MACE-MPA-0 (machine-learned potential) predicts that Ti2TaC2N(10-10) (P-3m1) (film thickness 10.6 Å) has a surface energy σ of 3.18 J m-2. HSE06 gives Ba2MgAu(11-20) (R3m) (film thickness 9.5 Å) a work function Φ of 2.68 eV. r2SCAN gives CaCu3SiGe3O12 (R-3) (remark: doubtful) an electron effective mass m* of 5.16 mₑ. r2SCAN predicts that the point defect Ga_Ge (5-fold site) in CaZn4Ge3 (P4/mmm) (on 1 of 12 sublattice sites) has a unit-cell edge length a of 4.276 Å, a c of 8.123 Å, a doped-site bond distance d_avg, averaged over the 5 nearest neighbours of 2.478 Å and a relative variation of the volume per atom of -0.254 %. r2SCAN gives InGa4Al (C2/m) (remark: doubtful: it includes the strain energy of another functional's geometry) a formation enthalpy of 0.12 eV atom⁻¹. HSE06 gives AmOCl(101) (P4/nmm) (film thickness 10.2 Å) (remark: doubtful) a calculated bandgap energy of 2.03 eV. r²SCAN+SOC predicts that Y3Al(311) (Pm-3m) (film thickness 8.5 Å) has a D(E) averaged from about 0.2 eV below to about 0.2 eV above EF of 1.256 states/eV per atom. r2SCAN predicts that TaRh3(0001) (R-3m) (film thickness 17.7 Å) has a D(E) averaged from about 0.2 eV below to about 0.2 eV above EF of 0.766 states/eV per atom. mTASK gives In2SnTeO8(100) (Cmmm) (film thickness 10.0 Å) a work function Φ of 7.04 eV. r2SCAN predicts that TaTiMoPt (I4/mmm) has a calculated bandgap energy of 0.00 eV. PBEsol predicts that Cu2SiSeTe2(100) (Cmc2_1) (film thickness 12.2 Å) has a surface energy σ of 0.25 J m-2. LDA gives the point defect P_S (5-fold site) in RbUCuS3 (Cmcm) (on 1 of 18 sublattice sites) a D(E) averaged from about 0.4 eV below to about 0.4 eV above EF of 1.030 states/eV per atom, a spin polarization near the Fermi level of 94.17 %, a net spin magnetization integrated over the cell of 11 Bohr magnetons and a maximum site-projected spin moment of 1.734 Bohr magnetons.